HSE gives Al₂In₂TeS₅ [P3₁] a net moment of 0.00 μB/atom.
r²SCAN gives the Mn-Cu-Sn compound MnCu₄Sn [F4̄3m] a net moment of 0.00 μB/atom.
r2SCAN+rVV10 predicts that SnZn₂GeN₄ [Pc] has a net moment of 0.00 μB/atom.
r²SCAN gives LuZrW3C5 [Pmn21] a net moment of 0.00 μB/atom.
HSE06+D3 gives W6Mo3Se26S16 [P3] a net moment of 0.00 μB/atom.
r²SCAN gives the titanium aluminum boride Ti₂AlB₆ [P6/mmm] a net moment of 0.00 μB/atom.
r²SCAN gives Zr3AuGa [Pmn21] (remark: the magnetic order is undecided) a net moment of 0.00 μB/atom.
HSE predicts that the calcium lutetium aluminum oxide CaLuAlO₄ [Pnma] has a net moment of 0.00 μB/atom.
r2SCAN+rVV10 predicts that the gold niobium sulfide AuNb₇S₁₆ [P2/c] (remark: the magnetic order is undecided) has a net moment of 0.00 μB/atom.
r²SCAN predicts that the magnesium manganese nitride MgMn₄N₅ [P1] (remark: the magnetic order is undecided) has a net moment of 0.50 μB/atom.
r²SCAN predicts that Na₃Ge₃SbSi₂O₁₄ [P321] has a net moment of 0.00 μB/atom.
r²SCAN gives Y₄O₆F₂ [C2/m] a net moment of 0.00 μB/atom.